Calculated properties

Crystal; System; Theory; Remark; Bader charge of the Hf atom [e]; Total Bader charge of the ligands [e]; Outward displacement of the Hf atom [Å]; Length of the Hf atom's shortest bond to the surface [Å]; Number of the Hf atom's remaining bonds to the surface
chlorinated monoclinic HfO2(-111), with 9.2 Cl per nm²; top Hf atom (originally bonded to 4 O and 3 Cl) carrying 3 CH3 (the surface has 3 Cl fewer), 1.31 nm² cell; r²SCAN+rVV10; includes the strain of a crowded layer; 2.39; -1.63; 2.63; 2.12; 1